fcc Cu Σ17(410)[001] STGB with a solute Al atom, on the most open Cu site of the GB, 1 solute/0.79 nm²
functional: DFT-r2SCAN
remark: this method missed its lab check
dopant or impurity segregation energy, bulk Cu substitutional site as zero (negative if trapped): -0.16 eV